Calculated properties

Formula; Symmetry; Case; Method; Remark; Static relative permittivity; lab value
SrCaZrPbO₆; R3; uniaxial [1-100] strain of +1.6%; GGA-PBEsol; -; 23; -
Ga₂AlP₂As; Cm; -; r²SCAN; -; 11; -
monoclinic Y2O3; C2/m; -; r²SCAN; -; 21; Y2O3 (Ia-3): static permittivity = 15 (approximate value)
K₂BaTa₂O₇; I4/mmm; -; r²SCAN; doubtful: two programs disagree under PBEsol; 40; -
Na₂LiInBr₄Cl₂; P1; -; GGA-PBEsol; -; 7; -
Mg₂CrSO₈; Amm2; -; GGA-PBEsol; -; 7; -
YAuO₂; P6₃/mmc; -; r²SCAN; -; 11; -
GaAl5PAs5; P3m1; -2.4% biaxial strain in the (0001) plane; GGA-PBEsol; -; 12; -
NaLiPdF₆; P312; -; GGA-PBEsol; -; 5; -
BeO2; Pa-3; -1% biaxial strain in the (001) plane; GGA-PBEsol; -; 13; -
Ca2SnO4; Pbam; at 6 GPa; r²SCAN; -; 11; -
Rb₂AuCuSe₂; C2/m; [100] axis strained by +2%, remaining dimensions unchanged; r²SCAN; -; 8; -